DFT results

With r2SCAN+U, we obtain for Ba2NpRuO6 in Fm-3m a Ru 4d orbital occupancy per atom of 5.9, an EF-referenced center of mass of the occupied Ru 4d partial DOS of -3.81 eV, an O 2p orbital occupancy per atom of 4.9 and an EF-referenced center of mass of the occupied O 2p partial DOS of -4.24 eV.

With DFT-r2SCAN, we obtain for Pd₈CuIn₂ in C2/m a Pd 4d orbital occupancy per atom of 9.4, an EF-referenced center of mass of the occupied Pd 4d partial DOS of -2.56 eV, a Cu 3d orbital occupancy per atom of 9.8, an EF-referenced center of mass of the occupied Cu 3d partial DOS of -1.98 eV, an In 5s orbital occupancy per atom of 1.0 and an EF-referenced center of mass of the occupied In 5s partial DOS of -6.42 eV.

With DFT-r2SCAN, we obtain for La₄Ir₂Zn in Cm a Zn 3d orbital occupancy per atom of 9.9 and an EF-referenced center of mass of the occupied Zn 3d partial DOS of -7.41 eV.

With r2SCAN+U, we obtain for NiSb2O6 in P42/mnm a Ni 3d orbital occupancy per atom of 8.2, a DOS-weighted average of E − E_VBM over occupied Ni 3d states of -1.97 eV, a Sb 5s orbital occupancy per atom of 0.7, a DOS-weighted average of E − E_VBM over occupied Sb 5s states of -8.50 eV, a Sb 5p orbital occupancy per atom of 1.1 and a DOS-weighted average of E − E_VBM over occupied Sb 5p states of -5.04 eV.

Calculations on ScVO₂(SeO₃)₂ in P2₁/c with DFT-r2SCAN yield a Sc 3d orbital occupancy per atom of 1.1, a DOS-weighted average of E − E_VBM over occupied Sc 3d states of -3.11 eV, a V 3d orbital occupancy per atom of 2.9, a DOS-weighted average of E − E_VBM over occupied V 3d states of -3.23 eV, a Se 4p orbital occupancy per atom of 2.0 and a DOS-weighted average of E − E_VBM over occupied Se 4p states of -4.73 eV.

Calculations on Rb₂K₂OAt₂ in I4/mmm with r2SCAN+rVV10 yield a Rb 4p orbital occupancy per atom of 6.0, a DOS-weighted average of E − E_VBM over occupied Rb 4p states of -11.68 eV, a K 3p orbital occupancy per atom of 6.0, a DOS-weighted average of E − E_VBM over occupied K 3p states of -13.92 eV, an O 2p orbital occupancy per atom of 5.4 and a DOS-weighted average of E − E_VBM over occupied O 2p states of -0.33 eV.

Calculations on Ag₆AuSb in P4/mmm with DFT-r2SCAN yield a Sb 5p orbital occupancy per atom of 3.8 and an EF-referenced center of mass of the occupied Sb 5p partial DOS of -3.68 eV.

With r2SCAN+rVV10, we obtain for C₁₀H₁₀Br₆N₂O₂U in P1̄ a N 2p orbital occupancy per atom of 3.5, a DOS-weighted average of E − E_VBM over occupied N 2p states of -6.98 eV, a H 1s orbital occupancy per atom of 0.6, a DOS-weighted average of E − E_VBM over occupied H 1s states of -6.33 eV, a U 6d orbital occupancy per atom of 1.9 and a DOS-weighted average of E − E_VBM over occupied U 6d states of -2.57 eV.